pristine Ru(0001), bis(2,4-dimethylpentadienyl)ruthenium adsorbed on a full inhibitor layer of (dimethylamino)trimethylsilane (bound by SiMe3(NMe2) → SiC5H14N* + ½ H2; 1.9 per nm²), slab cell with a surface area of 1.57 nm²
functional: r2SCAN+rVV10
shortest distance from the molecule's C to an inhibitor's H: 2.59 Å

bare TiN(100) surface, diethylzinc adsorbed on a full inhibitor layer of butanethiol (bound by BuSH → C4H9S* + ½ H2; 5.6 per nm²), slab cell with a surface area of 1.78 nm²
functional: r2SCAN+rVV10
remark: not checked against measurements; its electronic state is in doubt; the reference layer relaxed to a lower form
molecular adsorption energy (negative if bound): -0.42 eV

0.50 ML O/Mo(110) in the (2×1) phase (3-fold hollow sites), MoCl5 adsorbed on a full inhibitor layer of (dimethylamino)trimethylsilane (bound by SiMe3(NMe2) → SiC3H9* + C2H6N*; 1.1 per nm²), less one molecule per cell,, slab cell with a surface area of 1.82 nm²
functional: transition-state theory on r2SCAN+rVV10
remark: not checked against measurements; with estimated vibrations
Arrhenius activation energy of molecular desorption (400 °C): 2.86 eV
log10 of the prefactor of molecular desorption in s⁻¹ (400 °C): 17.7
log10 of the rate constant of molecular desorption in s⁻¹ (250 °C): -9.9
log10 of the rate constant of molecular desorption in s⁻¹ (400 °C): -3.7
log10 of the rate constant of molecular desorption in s⁻¹ (550 °C): 0.2

amorphous HfO₂ film surface with an areal OH density of 6.7/nm², Si2H6 adsorbed, slab cell with a surface area of 1.19 nm²
functional: r2SCAN+rVV10
remark: not checked against measurements; one patch of a glass that a learned potential made
molecular adsorption energy (negative if bound): -0.60 eV